First-principles data

* TiPtCu4 (space group F-43m, #216): HSE density of states N(E) averaged over approximately E_F ± 0.4 eV 0.326 states/eV per atom, shear modulus (VRH average) 60.73 GPa, aggregate Young's modulus Y (VRH) 163.1 GPa, elastic constant C11 271.0 GPa, elastic constant C12 123.5 GPa, elastic constant C44 53.34 GPa
* ScZr3Rh12 (space group P4/mmm, #123), neutral Zr antisite on the Rh site (site 4 of 5), 32 atoms/cell: r²SCAN+D3(BJ) density of states N(E) averaged over approximately E_F ± 0.4 eV 0.745 states/eV per atom